DFT results

PET-OMat-S (machine-learned potential) predicts that Ag1 Co1 W4 [R-3m] has a V/N of 16 Å^3/atom.
rSCAN predicts that Ga4 Mn1 [Im-3m] ([111] axis strained uniaxially by +3%) has a V/N of 18 Å^3/atom.
SevenNet-l3i5 (machine-learned potential) predicts that Na1 O2 V1 [C2/m] has a V/N of 11 Å^3/atom.
revPBE predicts that Cd2 Pb1 S1 Se2 [P-3m1] has a V/N of 25 Å^3/atom.
GGA-PBE gives La3 N3 O4 Ti2 [I-4m2] (-3% biaxial strain parallel to (001)) a V/N of 13 Å^3/atom.
r²SCAN gives Mo5 N8 W3 [P-6m2] a V/N of 10 Å^3/atom.
GFN1-xTB (tight binding) predicts that Al5P4As [Imm2] (-3% uniaxial strain along [100]) has a V/N of 21 Å^3/atom.
PET-OMat-S+D3(BJ) (machine-learned potential) gives WMoS2Te2 [P3m1] a V/N of 20 Å^3/atom.